With r²SCAN, we obtain for the (110) surface of V4Ru3Co (P4/mmm) (6.3 Å film) (remark: doubtful) a mean nearest-neighbour (NN) spacing of 2.503 Å, a distance between the top and bottom atomic planes of the slab of 4.359 Å and a shortest interatomic distance of 2.382 Å.
With DFT-LDA, we obtain for a sheet of BiSF (P3m1) (2 layers) an energy of cleavage of 0.43 J/m^2.